We ran r²SCAN+rVV10 on (cyclopentadienyl)tris(dimethylamido)hafnium adsorbed on a full inhibitor layer of benzotriazole (bound by benzotriazole + OH* → C6H4N3* + H2O; 4.2 per nm²) on amorphous HfO2 surface with an OH density of 6.7 nm⁻² (1.19 nm² supercell) (remark: one patch of a glass that a learned potential made) and found that its closest Hf···H contact, Hf of the molecule to H of an inhibitor is 3.06 Å, its precursor Hf height relative to the top of the undisturbed layer (highest heavy atom) is 1.5 Å and its sum of the Bader net atomic charges over the adsorbed molecule is 0.01 e.